Task: estimate the HSE06 result for PbHgIn₂I₄ in C2/m, No. 12.
Answer: calculated E_gap 1.4 eV

Task: estimate the r²SCAN result for ScNi6B4 in I-42m.
Answer: calculated E_gap 0.0 eV

Q: What does HSE06 give for Rb₂ZnSi₂O₆ in C222₁, No. 20?
A: The calculated E_gap is 5.9 eV.

Q: What does HSE06 give for C₁₉H₁₉NS in P2₁, No. 4?
A: The calculated E_gap is 4.0 eV.

Task: estimate the r2SCAN+rVV10 result for Y₅PSe₅ in C2/m, No. 12.
Answer: calculated E_gap 0.0 eV

Task: estimate the HSE06 result for Y₃O₂N in Pnma, No. 62.
Answer: calculated E_gap 0.0 eV

Task: estimate the HSE06 result for TlMn₂Br₆ in P3̄1m, No. 162.
Answer: calculated E_gap 0.6 eV

Q: What does HSE06 give for Ca₇VN₆ in Pbcn, No. 60?
A: The calculated E_gap is 0.8 eV.